aqueous-phase In–O bond scission by HF + H3O⁺ in the In2O3 model cluster InCl2(H2O)-OIn(OH)2(H2O), 3 further explicit waters, etchant at 1 mol/L, its parts already together, a path on which the metal first binds the new group / PBE0-D3(BJ)/SMD//B3LYP-D4 (remark: this method missed its lab check; the change with temperature is unreliable; the metal has fewer neighbors than in many solids, so may react far more easily than its film; the metal may hold too few waters; ωB97M-V's barriers on metals are below measured ones; forms with a further bridge, which can be much lower, were left out) / lg(k/s⁻¹) per bond from Eyring theory at 80 °C and c(preassociated etchant) = 1 mol/L: 7.2
AlH3(N(CH3)3)* → AlH3* + N(CH3)3* on Ru(0001) precovered with 11.8 F per nm², 1.02 nm² cell / optB88-vdW//rev-vdW-DF2 (remark: the same calculation in rev-vdW-DF2 missed its lab check on clean surfaces' barriers; an adsorbed state may be short-lived; it may split as it lands; only an estimate, as no saddle converged) / Ea from the adsorbed reactant: 2.70 eV
amorphous 3:1:1 indium-gallium-zinc oxide, O atom (bonded to 2 In and 2 Zn; to 2 In and 1 Zn without the defect; 3.25 Å from the defect) at an O vacancy with one H 3.6 Å away (charge -1; as H on metal; the missing O was bonded to 2 In and 1 Zn; the metals nearest to the vacant site are In at 1.6 Å, In at 2.1 Å, In at 2.2 Å, Zn at 2.6 Å and Zn at 3.1 Å) / r2SCAN meta-GGA (remark: such values missed their lab check; a learned potential made the glass; it may ionize in a larger cell; metals trap two of the electrons, and in HSE06 such forms are almost never as stable as charge +1) / ¹⁷O quadrupole coupling constant (C_Q): 2.22 MHz / electric field gradient asymmetry parameter: 0.35
ZrCl4* → ZrCl3* + Cl* on D0₂₃-ZrAl3(110), Al-terminated / optB88-vdW//rev-vdW-DF2 (remark: the same calculation in rev-vdW-DF2 missed its lab check) / Ea from the adsorbed reactant: 0.95 eV / apparent activation energy relative to the gas-phase reactant: -1.48 eV
t-phase HfO2 (P42/nmc) with 6.25% Ho (cation-site basis) and 1.56% compensating O vacancies (O-site basis), stress-free, one quasi-random Hf30Ho2O63 cell / r²SCAN+rVV10 / Z*(Ho), mean: 3.98 e / Z*(Hf), mean: 5.25 e / Z*(O), mean: -2.63 e
Zn2SnO4 (P4122), with 6.25% of Zn replaced by Si (1.5 × 10^21 cm^-3), periodic array of neutral dopants, site beside 4 O, at the undoped r2SCAN lattice, site symmetry 2, no spin-orbit coupling / TASK on r²SCAN geometries (remark: not checked against measurements; another form is close in energy, and other methods may prefer it) / change in energy with doping of the lowest level arising from valence band edge splitting: -0.557 eV / spectral weight of the lowest VBM-derived level: 11 % / shift caused by doping in the second lowest of the levels split from the top of the valence band: 0.014 eV / spectral weight of the second-lowest VBM-derived level: 67 %
amorphous InZnO_x (In/Zn = 5/1), In atom (bonded to 5 O at 2.09 to 2.28 Å), defect-free, quenched sample 3 / HSE06 on r²SCAN geometries (remark: such values missed their lab check, which had only other elements; a learned potential made the glass) / ¹¹⁵In quadrupole coupling C_Q (eQV_zz/h): 342 MHz
Si(100)-(2×1), with one H on each dimer atom, band of the bend of CH bonded to two C and Si (mixed with the bend of CH bonded to two C; C-C stretch of CH bonded to two C; the highest in wavenumber of 3 such; one mode per cell) at the reacting site after the step Si-H* + CoCp2 → Si-C5H5* + CoH(C5H5), 1.2 nm² cell / DFT (PBEsol) (remark: not checked against measurements; the product may have lower forms; rough, from few k-points) / total in-plane IR intensity per cell (both components added): 13 km/mol
non-polar orthorhombic (Pbcn) HfO2 with S on 3.12% of the anion sites, stress-free, Hf32O62S2 cell / r2SCAN meta-GGA (remark: not checked against measurements) / pseudocubic lattice parameter, shortest axis: 4.950 angstrom / intermediate pseudocubic lattice parameter: 5.243 angstrom / longest edge of the pseudocubic cell: 5.754 angstrom
O interstitial at SiO2/4H-SiC interfaces on the two polar faces, 0.7 Å into the amorphous SiO2 from interface 1, the Si face, (0001), of 4H-SiC against SiO2, bonded to 1 C + 1 Si at charge +2, bonded to 1 Si at charge -2 / HSE06 hybrid DFT (remark: one site in one model) / net magnetic moment (spin only) in charge state -2: 0.00 μB / shortest bond distance from the O atom, to a neighbouring Si, charge state -2: 1.555 angstrom / IAO charge of the O atom, charge state -2: -1.00 e
pristine Ge(100) in the p(2×2) asymmetric-dimer structure, one impact of a neutral 25 eV Ar atom, incident along the normal, on a line that passes 1.00 Å from Ge 1.6 Å below the top and 1.57 Å from Ge 3.0 Å below the top, slab at 0 K, at the moment of the greatest force on the projectile / PBEsol on r²SCAN geometries (remark: not checked against measurements; one trajectory, not a mean) / relative potential energy (reference: substrate at rest, projectile far from the surface): 10.38 eV
RhAl [Pm-3m], Sn solute, rich limits set by the pure elements or spontaneous vacancies, ignoring other compounds / optB86b-vdW on r²SCAN geometries (remark: the same calculation in r2SCAN missed its lab check; may not be converged with the cell's size; this route is in doubt) / equilibrium Ea for Rh-vacancy-assisted diffusion from the ground-state site, Rh-rich: 9.05 eV / equilibrium activation energy for diffusion by the Rh vacancy mechanism, relative to its most stable site (Al-rich limit): 3.85 eV
Pbcn-phase HfO2 with Ti substituting 6.25% of the cations, clamped to the polar phase's (001) plane at 0% biaxial strain, in its own lowest orientation, one quasi-random Hf30Ti2O64 cell / r2SCAN meta-GGA (remark: not checked against measurements) / pseudocubic lattice parameter, shortest axis: 5.011 angstrom / intermediate pseudocubic lattice parameter: 5.242 angstrom / longest edge of the pseudocubic cell: 5.617 angstrom
beta-Ga2O3 [C2/m], Na_Ga, octahedral Ga site, neutral, 1e20 defects/cm³ / r²SCAN + T-matrix and Boltzmann transport (remark: this method missed its lab check; the longest shear waves are probably too slow; rough, as an atom is too loosely held to be harmonic) / average rate of phonon scattering by defects at 1 THz from bond-stiffness changes alone: 110 ns⁻¹
halite-structured AlN with a cation-site Be occupancy of 18.8% and compensating nitrogen vacancies making up 6.25% of the N sublattice, stress-free, one quasi-random Al39Be9N45 cell / HSE06 on r²SCAN+rVV10 geometries (remark: this method missed its lab check) / theoretical bandgap energy (counting any defect levels): 3.36 eV
amorphous Al2O3 with an areal OH density of 7.2 groups/nm², reaction O-H* + WF6 → O-WF5* + HF (first ligand exchange), 1.11 nm² cell / transition-state theory on ωB97M-V//r²SCAN+rVV10 (remark: r2SCAN+rVV10 missed its lab check on barriers; one patch of a glass that a learned potential made; other bonds change too; the products lie above the transition state) / log10[k(100 °C)/s⁻¹], starting from the adsorbed state: 7.1 / log10[k(200 °C)/s⁻¹], starting from the adsorbed state: 8.1 / log10[k(300 °C)/s⁻¹], starting from the adsorbed state: 8.8 / log10[k(400 °C)/s⁻¹], starting from the adsorbed state: 9.3
an O vacancy with added S near the interface of monoclinic HfO2(001) on amorphous SiO2, 0.2 Å into the monoclinic HfO2 from interface 1 / TASK (remark: one site in one model; the defect moves or rebonds away from this site; includes a wider rearrangement of the stack; the same calculation in HSE06 missed its lab check) / (+2/0) charge transition level above the VBM of monoclinic HfO2: 1.70 eV
gaseous La(C17H29)2(BH4) (C17H29 has SMILES CC(C)(C)c1cc(C(C)(C)C)[c-](C(C)(C)C)c1), from the crystal with space group C2/c, 2 formula units per primitive cell, hypothetical packing copied from the Dy analogue / rev-vdW-DF2 / dipole moment magnitude: 3.20 D / mean bond length ⟨d(La–C)⟩: 2.858 angstrom / mean bond length ⟨d(La–B)⟩: 2.658 angstrom
Ta(110) with 0.8 Cl/nm² on the terrace, etch step *TaOCl2 + *Cl → TaOCl3(g) (the Ta is an adatom, and takes Cl from the terrace), 1.23 nm² cell / transition-state theory on rev-vdW-DF2//r²SCAN+rVV10 (remark: not checked against measurements; a higher saddle may lie on the way; the products lie above the transition state) / log10(k/s⁻¹) for barrier crossing at 25 °C: 2.4 / log10(k/s⁻¹) for barrier crossing at 250 °C: 6.9 / log10(k/s⁻¹) for barrier crossing at 600 °C: 9.2
hydroxylated (0001) slab of wurtzite ZnO (bridging OH: 5.6 nm⁻²), surface O atom (bonded to H and 2 Zn; 0.3 Å above the adsorbate-free surface's top heavy atom) beside intact adsorbed PH3, coverage 0.92 per nm² / r²SCAN ΔSCF on r²SCAN+rVV10 geometries (remark: its lab check passed, but had no case like this; the slab has an unscreened polarization field; a bond of the surface opens) / core-hole screening contribution to the O 1s BE shift relative to the substrate signal: 0.94 eV
bare NiAl(110) slab, recoil ejection of Ni from the surface, kick along the outward normal to the Ni atom, which has 4 Ni-Ni and 6 Ni-Al bonds to the surface and lies 0.17 Å below the highest atom, 0.92 nm² cell at 0 K, one trajectory after a recoil of 6.227 eV / r²SCAN molecular dynamics / normal translational energy En of Ni at time 13.19 fs: 5.52 eV / normal translational energy En of Ni at time 24.08 fs: 4.71 eV / normal translational energy En of Ni at time 38.38 fs: 3.82 eV / normal translational energy En of Ni at time 51.74 fs: 2.90 eV / normal translational energy En of Ni at time 71.09 fs: 1.74 eV / normal translational energy En of Ni at time 94.34 fs: 0.93 eV
gas-phase ion-pair formation e⁻ + Cu(nacnac)(CNMe) → Cu(CNMe)⁻ (as loosely held pieces) + nacnac⁺ (rearranged) + e⁻, CNMe: methyl isocyanide, nacnac: N,N'-dimethyl-2,4-pentanediiminato / r²SCAN-D4//ωB97X-D3(BJ) (remark: not checked against measurements) / thermodynamic threshold energy at 0 K: 8.36 eV
free-standing (110)-cut membrane of rutile-structured TiO2 (P42/mnm) comprising 6 cationic layers, 2×1 cell, bare, doped with 2 Nd for Ti and 1 O vacancy per 38 Å² cell, dopants in the middle layers / LDA on r²SCAN+rVV10 geometries (remark: not checked against measurements) / solution energy (taking up hexagonal Nd2O3 and giving off rutile TiO2): 0.668 eV per Nd / magnitude of the doping-induced change in the vacuum-level step: 0.45 eV
(101) surface of α-cristobalite SiO2 with a single-silanol density of 4.9 nm⁻², etch step (*NH)SiF2(CH3) + HF(g) → *NH2 + SiF3(CH3)(g) (HF breaking the last Si-N back bond), 1.63 nm² cell / r²SCAN+rVV10 (remark: not checked against measurements) / adsorption energy ΔE_ads of the unreacted species (more negative = more strongly bound): -0.50 eV / ΣE(isolated products) − ΣE(isolated reactants): -0.53 eV / energy of the separated products relative to the separated reactants for the best site found: -0.64 eV / reaction energy from separated reactants to adsorbed products: -1.02 eV / desorption energy E_des of the volatile product: 0.49 eV